Computed values

With r²SCAN+D4, we obtain for MgAgZn2 (space group Cmmm) a theoretical electronic band gap of 0.0 eV.
Calculations on Hg2SSe3Zn2 (space group R3m) with hybrid DFT (HSE06) yield a theoretical electronic band gap of 0.6 eV.
With rSCAN, we obtain for MgAuZn2 (space group I4/mmm) (on the lattice of MgPdZn2) a theoretical electronic band gap of 0.0 eV.
Calculations on Ge2N4Sn (space group Imma) with DFT (LDA) yield a theoretical electronic band gap of 0.8 eV.
With RS-DDH, we obtain for Ag4Au2NbS8Ta (space group P-4m2) (biaxial ε∥ = -3%, (001) plane) a theoretical electronic band gap of 2.6 eV.
Calculations on AlAs2Ga4P3 (space group Imm2) with GW (G0W0 from r²SCAN) yield a theoretical electronic band gap of 2.1 eV.
Calculations on LaAgCdSb2 (space group P3m1) with DFT-PBEsol yield a theoretical electronic band gap of 0.2 eV.
With DFT (LDA), we obtain for Al4NbRu5 (space group P4/mmm) a theoretical electronic band gap of 0.0 eV.
With hybrid DFT (HSE06), we obtain for Cd2Cs2Po2S (space group C2/m) (+1% strain applied along the [001] axis) a theoretical electronic band gap of 1.7 eV.
With DFT-PBEsol, we obtain for Hg2Mg2Se5Zn (space group R3m) a theoretical electronic band gap of 0.2 eV.
Calculations on Y2TeSeH2 (space group P-6m2) with hybrid DFT (HSE06) yield a theoretical electronic band gap of 2.3 eV.
Calculations on GeSc2Te (space group P6_3/mmc) (+3.6% axial strain along [11-20] at fixed cross-section) with DFT (LDA) yield a theoretical electronic band gap of 0.0 eV.